## Si$_3$N$_4$/Al$_{0.25}$Ga$_{0.75}$N structure with polar interfaces, Si atom (bonded to 2 N at 1.81 to 1.85 Å and 2 Si at 2.25 to 2.32 Å; 1.1 Å from the defect's centre; 3.7 Å into the amorphous Si3N4 from the interface at the N face (000-1) of Al0.25Ga0.75N) at an N vacancy (charge -1; 3.7 Å into the amorphous Si3N4 from the interface at the N face (000-1) of Al0.25Ga0.75N) in a stack
r²SCAN ΔSCF on HSE06 geometries results
remark: atoms' shifts narrowly missed their lab check; one small model of the interface; the frozen core made Si's shifts 12% too large in test molecules
core-level Si 2p binding-energy shift (relative to the same atom without the defect): -1.76 eV

## amorphous multicomponent oxide with In, Ga and Zn cations in a mole ratio of 10:1:1, In atom (bonded to 5 O; 3.83 Å from the defect) at an O vacancy with one H 2.5 Å away (charge -1; as H on metal; the missing O was bonded to 2 In and 1 Ga; the metals nearest to the vacant site are In at 1.4 Å, Ga at 1.6 Å, In at 2.2 Å, In at 3.2 Å and In at 3.5 Å)
r²SCAN results
remark: such values missed their lab check, which had only other elements; a learned potential made the glass; metals trap two of the electrons, and in HSE06 such forms are almost never as stable as charge +1
quadrupole coupling C_Q of ¹¹⁵In: 185 MHz
field-gradient asymmetry η: 0.08

## α-cristobalite SiO2(101) with 4.9 single silanols per nm², reaction Zr-O-H* + SiH3(NiPr2) → Zr-O-SiH3* + HNiPr2 (next cycle's ligand exchange; following O-H* + ZrCl4 → O-ZrCl3* + HCl and then O-ZrCl3* + H2O → O-ZrCl2(OH)* + HCl and then O-ZrCl2(OH)* + H2O → O-ZrCl(OH)2* + HCl and then O-ZrCl(OH)2* + H2O → O-Zr(OH)3* + HCl; the grafted Zr is bonded to one O and one OH of the surface), 1.63 nm² cell
HSE06-D3(BJ)//r²SCAN+rVV10 with a ωB97M-V cluster correction results
remark: not checked against measurements; the by-product is still bonded
reaction energy (from the separated reactants to the adsorbed products, before desorption): -1.46 eV
desorption energy of the gaseous product: 0.64 eV

## amorphous multicomponent oxide with In, Ga and Zn cations in a mole ratio of 1:1:4, O atom (bonded to 2 In and 2 Zn; 3.98 Å from the defect) at an O vacancy (charge +2; the missing O was bonded to 1 In, 1 Ga and 2 Zn; nearest metals Zn at 2.1 Å, Zn at 2.3 Å, Ga at 2.3 Å, In at 2.6 Å and Ga at 2.9 Å)
r²SCAN results
remark: such values missed their lab check; a learned potential made the glass
quadrupole coupling C_Q of ¹⁷O: 2.63 MHz
field-gradient asymmetry η: 0.78